{"compound": "wz-GaN:Zn,Ta with 16.7% Zn and 8.33% Ta as percentages of all cation sites", "system": "0 GPa, Ga36Zn8Ta4N48 quasirandom supercell, single configuration", "method": "r2SCAN+rVV10", "Bader charge of Ga (average) [e]": 1.66, "Bader charge of Zn (average) [e]": 1.12, "Bader charge of Ta (average) [e]": 2.50, "Bader charge of N (average) [e]": -1.64}
{"compound": "[Fe(NH2O)(H2O)5]²⁺ complex in water", "system": "octahedral, sextet, ligand bound by 1 O on N; ligand, in any protonation state: hydroxylamine", "method": "B3LYP-D4/C-PCM with no outer waters", "remark": "a ligand is largely a radical, so the oxidation state is only formal", "bond length r(O-H) at the H bearing the most positive charge [Å]": 0.972, "ZPE [kJ/mol]": 393.5, "CN(Fe)": 6}
{"compound": "initially adsorbate-free TiN(100) slab with O added at an areal density of 1.4 nm⁻²", "system": "recoil ejection of TiO from the surface, one run with TiO recoiling as a unit at an initial 7.891 eV along the outward normal, bound to the surface by 5 Ti–N bonds, its Ti starting 1.66 Å below the uppermost atom, 0.71 nm² supercell at 0 K", "method": "r2SCAN molecular dynamics", "potential energy change at 10.48 fs [eV]": 0.87, "potential energy change at 22.87 fs [eV]": 2.82, "potential energy change at 38.42 fs [eV]": 4.63, "potential energy change at 58.07 fs [eV]": 5.99, "potential energy change at 86.14 fs [eV]": 6.81, "potential energy change at 119.82 fs [eV]": 6.85}
{"compound": "HCN/TiSi(210) adsorption system (Si-terminated surface, crystal axes chosen so that b < c < a)", "method": "optB88-vdW//rev-vdW-DF2", "remark": "the same calculation in rev-vdW-DF2 missed its lab check", "chemisorption or physisorption energy (negative if bound) [eV]": -1.73, "ΔE_form with CH4, NH3 and H2 gases as the energy reference [eV]": 1.37}
{"compound": "Ni2GeP", "space_group": "Pbcm", "system": "r2SCAN structure, axes c < b < a", "method": "r2SCAN + SOC", "G/A (ballistic) across (001) [×10¹⁵ S/m²]": 0.793, "G/A (ballistic) across (100) [×10¹⁵ S/m²]": 0.633, "G/A (ballistic) across (010) [×10¹⁵ S/m²]": 0.777, "G/A (ballistic) across (110) [×10¹⁵ S/m²]": 0.726, "G/A (ballistic) across (101) [×10¹⁵ S/m²]": 0.711, "G/A (ballistic) across (011) [×10¹⁵ S/m²]": 0.729}
{"compound": "C on O's site in a stack of amorphous Al2O3 between TiN(001) electrodes", "system": "2.1 Å from the electrode's outer plane at interface 1, at a site bonded to 3 Al + 1 Ti, 8.6×10¹³ per cm²", "method": "PBEsol", "remark": "one site in one model; includes a wider rearrangement of the stack; not checked against measurements", "energy to form the defect with electrons exchanged at the electrode Fermi level and atoms with graphite and free O2 molecules [eV]": 6.50}
{"compound": "H-terminated Ge(100)-(2×1) (one H per dimer atom)", "system": "loss peak (mostly the Ge-H stretch of GeH bonded to three Ge) in the infrared difference spectrum (after less before, reacting groups only, field normal to the surface, 20 cm-1 line width) of the step Ge-H* + Hf(NMe2)4 → Ge-Hf(NMe2)3* + HNMe2, 1.3 nm² supercell", "method": "r2SCAN+rVV10", "remark": "the product may have lower forms", "harmonic wavenumber [cm-1]": 2063}
{"compound": "non-crystalline InGaZnO4", "system": "Ga atom (neighbours O at 1.82, 1.87 and 1.91 Å; H at 1.57 Å; nearest metal In at 2.91 Å; 1.57 Å from the defect) at interstitial H (charge -1; as H on metal; nearest metals Ga at 1.6 Å, In at 2.1 Å, In at 2.7 Å, Zn at 3.3 Å and In at 3.4 Å)", "method": "HSE06 ΔSCF on r2SCAN geometries", "remark": "not checked against measurements; a learned potential made the glass; usually not the lowest form at this charge; without the cell's charged background, about 0.2 eV higher per unit of positive charge", "ΔBE(Ga 2p) relative to the Ga mean in the defect-free film [eV]": -0.38}
{"compound": "α-cristobalite SiO2 (101) with silanol number αOH = 4.9 nm⁻² (single silanols)", "system": "intact adsorbed tBuCOOH, 0.61 nm⁻² coverage", "method": "r2SCAN on r2SCAN+rVV10 geometries", "change in vacuum level on adsorption (after minus before) [eV]": -0.34}
{"compound": "water-solvated [Ce(NH3)(H2O)8]⁴⁺ cation", "system": "tricapped trigonal prismatic, singlet", "method": "B3LYP-D4/C-PCM with no outer waters", "bond length r(O-H) at the H bearing the most positive charge [Å]": 0.972, "ZPE [kJ/mol]": 610.9, "CN(Ce)": 9}
{"compound": "SiCl2(CH3)2 adsorbed on Ir(111)", "method": "r2SCAN+rVV10//rev-vdW-DF2", "remark": "the same calculation in rev-vdW-DF2 missed its lab check", "chemisorption or physisorption energy (negative if bound) [eV]": -0.76, "formation energy relative to CH4(g), SiH4(g), HCl(g) and H2(g) [eV]": -2.26}
{"compound": "gaseous BiI2⁻", "system": "triplet, anion of: bismuth diiodide", "method": "ωB97X-D3(BJ)", "ZPE correction [eV]": 0.017}
{"compound": "gaseous Rh(CO)", "system": "name: carbonylrhodium", "method": "ωB97M-V//ωB97X-D3(BJ)", "spin degeneracy of the electronic ground state": 2}
{"compound": "Mo–O bond-breaking step in the wet etching of MoO3 (modeled by the MoO2(OH)-OMoO2OH cluster) by aqueous HO2⁻ with retention of the etchant's O–O bond", "system": "3 additional explicit water molecules, 1 M etchant, pathway in which the metal first binds the incoming group", "method": "ωB97M-V/SMD//B3LYP-D4", "remark": "this method missed its lab check; the change with temperature is unreliable; the vibrations don't confirm a saddle; the metal has fewer neighbors than in many solids, so may react far more easily than its film; the metal may hold too few waters; ωB97M-V's barriers on metals are below measured ones; forms with a further bridge, which can be much lower, were left out", "ΔG‡(80 °C, largest rise from reactants or any earlier minimum) [kJ/mol]": 49.8, "log10 of the per-bond transition state theory rate in s⁻¹ at 80 °C in 1 M etchant": 5.5}
{"compound": "gaseous Al(tBu)⁺", "system": "doublet, cation of: (tert-butyl)aluminium", "method": "ωB97X-D3(BJ)", "Hirshfeld atomic charge of Al [e]": 0.65, "Hirshfeld (stockholder) charge of the tertiary butyl group [e]": 0.35, "Al Hirshfeld spin population": 0.37, "Hirshfeld spin population on the tert-butyl ligand": 0.64}
{"compound": "monoclinic Ga2O3", "system": "Se at the O position, charge 0, on the O site with 3 Ga at 1.84 to 1.94 Å, atom: O with 3 Ga at 1.82 to 1.91 Å, 3.2 Å from the defect", "method": "HSE06 ΔSCF on r2SCAN geometries", "remark": "such values missed their lab check", "oxygen 1s core-electron binding energy minus its value at the same site in the defect-free lattice [eV]": 0.09, "O 1s binding energy minus its site-averaged value in the defect-free lattice [eV]": 0.22}
{"compound": "surface reaction CCN_ads → CN_ads + C_ads at the Al-terminated (100) surface of RuAl", "method": "r2SCAN+rVV10//rev-vdW-DF2", "remark": "the same calculation in rev-vdW-DF2 missed its lab check", "activation energy from the adsorbed reactant [eV]": 2.00}
{"compound": "Ruddlesden-Popper form of Sr3Hf2O7", "system": "(001) film at 0% biaxial strain, space group Cmc21", "method": "DD-PBE0 on r2SCAN+rVV10 geometries", "remark": "not checked against measurements", "theoretical VBM–CBM gap [eV]": 6.5}
{"compound": "trisilylamine adsorbed on θ-TaN(0001), with a full layer of NH in the places of the next N", "system": "adsorbed without dissociation, 1.12/nm²", "method": "r2SCAN+rVV10", "remark": "an idealized termination", "shortest nonbonded distance from Si of the adsorbed species to H of the substrate surface [Å]": 3.01}
{"compound": "NiSi(010) without adsorbates, in the Pnma convention that takes b as the shortest axis", "system": "butanethiol adsorbed, 1.13 nm² surface unit cell", "method": "optB88-vdW//r2SCAN+rVV10", "remark": "not checked against measurements; the slab has a lower form", "molecular adsorption energy (negative if bound) [eV]": -1.20}
{"compound": "a 5-atom Ir cluster on Ti(0001)", "system": "lowest form found, unreacted with the surface", "method": "r2SCAN+rVV10", "remark": "this method missed its lab check; a larger cell may hold a lower, longer shape; the slab's magnetism may be an artefact", "−E_form per atom of the adsorbed cluster, relative to isolated adatoms (positive = stable) [eV]": 0.21, "detachment energy of one atom to an isolated adatom [eV]": 0.33, "formation energy per metal atom (reference: bulk metal) [eV]": -0.67, "per-atom atomization energy of the supported cluster, to free atoms and the bare surface [eV]": 8.25, "energy to split into supported clusters of 3 and 2 atoms [eV]": 0.51}
{"compound": "gaseous Ta(NMe2)2", "system": "name: bis(dimethylamido)tantalum", "method": "ωB97M-V//ωB97X-D3(BJ)", "Ta 6s character of the vertically ionized orbital [%]": 55, "Ta 5d character of the vertically ionized orbital [%]": 38, "r_rms of the orbital vacated on vertical ionisation [Å]": 1.9}
{"compound": "CuAl2", "space_group": "I4/mcm", "system": "randomly distributed H interstitials, N_defects/N_sites = 11.9/100", "method": "r2SCAN on PBEsol geometries", "approx. Cu share of PDOS(EF) [%]": 55, "approx. Al share of PDOS(EF) [%]": 44, "approx. H share of PDOS(EF) [%]": 1}
{"compound": "reaction NH* + O* → OH* + N* on Si-terminated ZrSi2(021) (axes c < a < b)", "method": "rev-vdW-DF2", "nitrogen-hydrogen distance in the activated complex (bond being broken) [Å]": 1.42, "d(H–O) at the transition state for the incipient bond [Å]": 1.15, "modulus of the imaginary harmonic frequency of the transition structure on a rigid slab [cm-1]": 989, "transition-state net Bader charge of the adsorbate [e]": -2.62, "change in forward activation energy on including zero-point energy [eV]": -0.12}
{"compound": "a 5-atom Ag cluster on bare GaAs(110)", "system": "unreacted with the surface", "method": "r2SCAN+rVV10", "remark": "this method missed its lab check; the flat form isn't level", "energy of the heaped or upright form less the flat-lying form [eV]": 0.39}
{"compound": "the reaction AlClI2* → AlI2* + Cl* on Al-terminated Al3Ti(110)", "method": "harmonic transition-state theory on r2SCAN+rVV10//rev-vdW-DF2", "remark": "the same calculation in rev-vdW-DF2 missed its lab check on barriers", "log10 kf(200 °C) in s⁻¹": 10.6, "log10 kf(300 °C) in s⁻¹": 11.0, "log10 kf(400 °C) in s⁻¹": 11.2, "log10 of the reverse reaction rate per site in s⁻¹ at unit coverages and 300 °C": 11.6, "log10 of the reactive sticking coefficient at 300 °C": 0.0}
{"compound": "clean (110) facet of Mo", "system": "reaction Hf(NO3)4 → HfN4O12* (scission of its N-O bond), 1.12 nm² slab cell, gas phase at 10 Pa", "method": "transition-state theory on optB88-vdW//r2SCAN+rVV10", "remark": "r2SCAN+rVV10 missed its lab check on sticking probabilities; a lower, reacted state exists; an upper limit; no saddle was found; other bonds change too", "log10 of the net turnover frequency in s⁻¹ at 150 °C, neglecting competing reactions": 4.1, "log10 of the net turnover frequency in s⁻¹ at 250 °C, neglecting competing reactions": 4.0, "log10 of the net turnover frequency in s⁻¹ at 350 °C, neglecting competing reactions": 4.0, "log10 of the net turnover frequency in s⁻¹ at 450 °C, neglecting competing reactions": 4.0}
{"compound": "gas-phase reaction Pb(OH)⁺ → Pb + OH⁺", "method": "ωB97M-V//ωB97X-D3(BJ)", "remark": "not checked against measurements; an atom's spin-orbit lowering may be too small", "dissociation energy at 0 K [eV]": 8.83}
{"compound": "polar orthorhombic HfO2", "space_group": "Pca21", "system": "complex formed by C at the O position and H in an interstitial position, charge -1, at a 4-fold site of O, C1 symmetry, local vibrational mode: the highest of 3, mainly a stretch of C-H", "method": "r2SCAN", "H→D isotope shift of the defect's harmonic vibrational frequency [cm-1]": -789.9, "harmonic isotopic frequency ratio ω_H/ωD (D substituted for the H atom of the defect)": 1.360, "¹²C→¹³C isotope shift of the harmonic frequency for the defect's C atom [cm-1]": -8.8}
{"compound": "amorphous oxide with a metal composition of In:Ga:Zn = 1:1:2", "system": "O atom (neighbours Ga at 1.84 Å (which has 4 O), Ga at 1.89 Å (5 O), Zn at 1.92 Å (5 O)), melt-quench model no. 2, without defects, 1 eV smearing, energy calibration from the experimental ZnO peak position", "method": "r2SCAN with half a core hole", "remark": "such values missed their lab check; a learned potential made the glass", "E_onset (O K-edge, σ = 0.25 Mb) [eV]": 532.82, "centroid energy of the O K-edge absorption spectrum between 528 and 548 eV [eV]": 539.36, "energy position of peak 1 of 2 in the O K-edge X-ray absorption near-edge structure [eV]": 535.1, "absorption peak position E_peak at the O K edge (peak 2 of 2) [eV]": 539.3}
{"compound": "gas-phase reaction Zr(NMe2)3(OiPr) → Zr(NMe2)2(OiPr) + NMe2", "method": "CCSD(T)//PBE0-D3(BJ)", "remark": "not checked against measurements", "bond dissociation energy at 298 K (as an enthalpy) [kJ/mol]": 369.5}
{"compound": "conversion of surface-bound Al(CH3)2 and RuCl4 into surface-bound Al(CH3)2Cl and RuCl3 on Ru(0001)", "method": "rev-vdW-DF2", "remark": "this method missed its lab check; only an estimate, as no saddle converged", "Ea relative to separately adsorbed reactants [eV]": 0.51}